With r2SCAN+rVV10, we obtain for Si(OEt)4 adsorbed on bare GaAs(110) (coverage 0.74 per nm², intact) a shortest O_ads–Ga_surf bond distance of 2.18 Å, a largest change in C–O bond distance upon adsorption of 0.042 Å and a largest change in Si–O bond distance upon adsorption of 0.039 Å.